First-principles data

Crystal, Symmetry, Method, Remark, Result
FeRu2Ir3, P21/m, DFT-r2SCAN, -, worst-axis ρ0λ 14.2 ×10⁻¹⁶ Ω m²
N2 Sn2 Sr3, I4/mmm, DFT-r2SCAN, -, average Bader charge of Sr 1.40 e; average Bader charge of Sn -0.41 e; average Bader charge of N -1.70 e
Sr4HfTi3O12, Cmmm, DFT-HSE06, -, calculated energy gap including spin-orbit interaction 3.39 eV
Ca1 Ge3 Rh1, Cmmm, DFT-r2SCAN, -, real part of the dielectric function at 633 nm -0.31; imaginary part of the dielectric function at 633 nm 11
B2 Cr2 Ni1, Immm, DFT-r2SCAN, -, atomic volume 9 Å^3/atom
PuWN3, R3c, DFT-r2SCAN, -, distance between the nearest tungsten and nitrogen atoms 1.90 Å; distance between the nearest plutonium and nitrogen atoms 2.46 Å
Cs2CuCrSe4, Fddd, r²SCAN+rVV10, -, n(Cs 5p) per atom summed over filled states 6.0; DOS-weighted average of E − EF over occupied Cs 5p states -8.37 eV; n(Cu 3d) per atom summed over filled states 9.6; DOS-weighted average of E − EF over occupied Cu 3d states -2.45 eV; n(Cr 3d) per atom summed over filled states 5.0; DOS-weighted average of E − EF over occupied Cr 3d states -2.53 eV
Au4 In3 Sn3, Cm, DFT-r2SCAN, -, volume-specific absorption cross-section σ_abs/V of a small sphere in H₂O (400–700 nm) 10 μm²/μm³; volume-specific absorption cross-section σ_abs/V of a small sphere in H₂O (700–1350 nm) 2.5 μm²/μm³
C34H26, P-1, r²SCAN+rVV10, -, formation energy from the elements 0.0 eV atom⁻¹
Pu2 Se6 Tl3 V1, C2/m, r²SCAN+rVV10, -, n(Tl 6s) per atom summed over filled states 1.9; DOS-weighted average of E − EF over occupied Tl 6s states -5.06 eV; n(Tl 6p) per atom summed over filled states 0.9; n(Pu 6d) per atom summed over filled states 2.2; n(Pu 5f) per atom summed over filled states 5.3; DOS-weighted average of E − EF over occupied Pu 5f states -1.16 eV
Al11 Ba3, Immm, DFT-r2SCAN, -, worst-axis ρ0λ 25.6 ×10⁻¹⁶ Ω m²
Bi1 Na4 Se8 Sm3, R-3m, DFT-HSE06, 4f levels left out, calculated energy gap including spin-orbit interaction 2.55 eV